Calculated properties

Formula & Space group & Case & Theory & Remark & Result \\
\hline
InGa₃PSb₃ & Cm & - & OFR2 & - & calculated band gap 0.00 eV \\
RhIn₂ & Cmc2₁ & -1.5% uniaxial strain along [001] & MACE-MPA-0 (machine-learned potential) & without LO-TO splitting & highest zone-center phonon frequency 199 cm-1 \\
Sc3MoRu2 & P4/mmm & - & rMS-RPBEl & - & calculated band gap 0.00 eV \\
Sc₃SbBi₂ & P-3m1 & on the lattice of Y3SbBi2 & r2SCAN & - & density of states within about 0.2 eV of the Fermi level 0.155 states/eV per atom \\
Mo₃S₂Te₄ & P3m1 & - & rVV10 & - & lowest optical phonon at the zone centre (negative if imaginary) 13.27 cm⁻¹ \\
ZrSn₂S₂Se₄ & C2/m & - & r2SCAN+rVV10+SOC & - & formation energy -0.82 eV/atom \\
IrCu7 & P4/mmm & - & PET-OMAD-S (machine-learned potential) & - & shear modulus (Hill average) 52.55 GPa; Young's modulus (Hill average) 143.0 GPa; elastic constant C11 209.5 GPa; elastic constant C12 141.7 GPa; elastic constant C13 160.9 GPa; elastic constant C33 194.2 GPa \\
BaSrTa₄O₁₂ & P2/m & - & r2SCAN & - & volume 13.6 Å³/atom \\